First-principles data

WO3(001) (monoclinic phase, bare surface), etch step *OH + *OH → *O + H2O(g) (H2O forming from OH and a neighbouring OH; once the site has reacted with 2 HF), simulation cell with a 1.08 nm² cross-section parallel to the surface by r²SCAN+rVV10 (remark: not checked against measurements; a better way to the gas may need less; the initial surface may have a lower form) => overall barrier including desorption (largest rise from any state to a later one) 2.24 eV
outward diffusion of Cl at the Rh(110) surface, 1.6 Cl atoms/nm², from its most stable site 2.15 to 4.3 Å deep to that on the surface by BEEF-vdW on rescaled rev-vdW-DF2 geometries (remark: not checked against measurements; metastable, as a structure with a displaced host atom lies over 1 eV lower; a lower route may have been missed) => overall ΔE‡ (no ZPE correction) 0.22 eV
hydrogen ingress at the Al/Ru-terminated (110) face of RuAl, 1.3 H atoms per nm², from the lowest-energy adsorption site to the lowest-energy subsurface site at depth ≤ 2.15 Å by BEEF-vdW on rescaled rev-vdW-DF2 geometries (remark: not checked against measurements) => overall ΔE‡ (no ZPE correction) 1.03 eV
hydroxylated α-Al2O3(0001), with 15.3 bridging OH per nm², reaction O-H* + SnMe(NMe2)3 → O-SnMe(NMe2)2* + HNMe2 (first ligand exchange), 1.37 nm² cell by RPBE//r²SCAN+rVV10 (remark: r2SCAN+rVV10 missed its lab check on barriers; includes a rearrangement after desorption) => overall energy barrier including desorption (largest rise from any state to a subsequent one) 1.58 eV
outward diffusion of O at the Ru(10-11) surface, the most weakly bound atom of an adsorbed layer of 4.5 O atoms/nm² (3 per cell), with the others left on the surface, from its most stable site 2.15 to 4.3 Å deep to that up to 2.15 Å deep by BEEF-vdW on rescaled rev-vdW-DF2 geometries (remark: not checked against measurements) => overall ΔE‡ (no ZPE correction) 1.37 eV
sulfur ingress at the Al/Co-terminated (110) face of CoAl, 1.5 S atoms/nm², from the most stable surface site to the most stable site 2.15–4.3 Å below the surface by RPBE on rescaled rev-vdW-DF2 geometries (remark: not checked against measurements; the saddle leads to a state with a displaced host atom) => overall ΔE‡ (no ZPE correction) 7.57 eV
a-Ta2O5 with 4.7 OH/nm², reaction O-Ti(NMe2)3* + H2O → O-Ti(NMe2)2(OH)* + HNMe2 (co-reactant's ligand exchange; following O-H* + Ti(NMe2)4 → O-Ti(NMe2)3* + HNMe2; the grafted Ti is bonded to two O and one OH of the surface), cell cross-section 1.27 nm² parallel to the surface by RPBE//r²SCAN+rVV10 (remark: r2SCAN+rVV10 missed its lab check on barriers; a barrierless path may exist; a higher saddle may lie on the way; a lower path may exist; one patch of a glass that a learned potential made; other bonds change too; the path ends above the lowest product, and the step's own rise may be far lower) => overall energy barrier including desorption (largest rise from any state to a later one) 0.00 eV
hydroxylated wurtzite ZnO(10-10), with 3.0 terminal OH, 3.0 bridging OH and 3.0 H2O per nm², reaction O-H* + Ti(OiPr)4 → O-Ti(OiPr)3* + iPrOH (first ligand exchange), 1.34 nm² cell by HSE06-D3(BJ)//r²SCAN+rVV10 (remark: r2SCAN+rVV10 missed its lab check on barriers; the path ends above the lowest product, and the step's own rise may be far lower) => overall energy barrier including desorption (largest rise from any state to a later one) 1.43 eV
outward hopping of atomic O at the Pt(111) facet, O adlayer at 10.6 at./nm² (5 at./cell), only the most weakly held atom starting below the surface, from its energetically preferred site within a depth of 2.15 Å to its preferred surface site by r²SCAN+rVV10 on rescaled rev-vdW-DF2 geometries (remark: not checked against measurements; the layer reconstructs the surface, and other reconstructions may be lower) => overall ΔE‡ (no ZPE correction) 1.06 eV
outward diffusion of F at the Sc-terminated ScSi(010) surface, axes c < a < b, the most weakly bound atom of an adsorbed layer of 10.3 F atoms/nm² (6 per cell), with the others left on the surface, from its most stable site 2.15 to 4.3 Å deep to that up to 2.15 Å deep by r²SCAN+rVV10 on rescaled rev-vdW-DF2 geometries (remark: not checked against measurements; a whole plane shifted sideways, so it may depend on the slab's size; the saddle leads to a state with a displaced host atom; the saddle leads to a state with another adatom moved) => overall ΔE‡ (no ZPE correction) 1.49 eV
a-InGaZnO4 with 6.9 OH/nm², reaction O-WCl4* + H2O → O-WCl3(OH)* + HCl (co-reactant's ligand exchange; following O-H* + WCl5 → O-WCl4* + HCl; the grafted W is bonded to one O and one OH of the surface), cell cross-section 1.16 nm² parallel to the surface by rev-vdW-DF2//r²SCAN+rVV10 (remark: r2SCAN+rVV10 missed its lab check on barriers; a higher saddle may lie on the way; a lower path may exist; charge probably enters the slab's conduction band, so it's sensitive to the k-mesh and method; one patch of a glass that a learned potential made; other bonds change too; the barrier may be largely the molecule's release from another site; the reference surface relaxed to a lower form; the starting fragment isn't quite the equation's) => overall energy barrier including desorption (largest rise from any state to a later one) 1.27 eV
W(110) with 0.9 Cl/nm² on the terrace, etch step *WO + *Cl → WOCl(g) (the W is an adatom, and takes Cl from the terrace), simulation cell with a 1.13 nm² cross-section parallel to the surface by rev-vdW-DF2//r²SCAN+rVV10 (remark: not checked against measurements; a higher saddle may lie on the way; the open-shell product is less sure; the saddle may be that of another motion) => overall barrier including desorption (largest rise from any state to a later one) 6.63 eV